Calculated properties

- scandium tantalate (P-4m2, no. 115), lattice parameters set to YTaO4 values: PBE (remark: doubtful) directional harmonic mean hole mass ⟨1/m_h*⟩⁻¹ 1.860 mₑ
- Li5F3Cl2 (R-3m), at 3 GPa: rev-vdW-DF2 directional harmonic mean hole mass ⟨1/m_h*⟩⁻¹ 0.829 mₑ
- zirconium germanate (P2/c, no. 13): PBE (remark: doubtful) directional harmonic mean hole mass ⟨1/m_h*⟩⁻¹ 2.683 mₑ
- Y3Sn6N11 (P4bm): PBE directional harmonic mean hole mass ⟨1/m_h*⟩⁻¹ 1.360 mₑ
- CsSbP2O8 (P-3, no. 147), -0.8% strain applied along the [0001] axis: r2SCAN (remark: doubtful) directional harmonic mean hole mass ⟨1/m_h*⟩⁻¹ 2.376 mₑ
- ordered Sn0.5Ge0.5Se2, two-dimensional (2D) nanosheet, biaxial strain ε_∥ = +1.2%: SCAN directional harmonic mean hole mass ⟨1/m_h*⟩⁻¹ 0.375 mₑ
- Au2BiSbSe4 (Cc, no. 9): PBE directional harmonic mean hole mass ⟨1/m_h*⟩⁻¹ 1.475 mₑ
- sodium yttrium sulfide (R-3m, no. 166): RPBE directional harmonic mean hole mass ⟨1/m_h*⟩⁻¹ 0.612 mₑ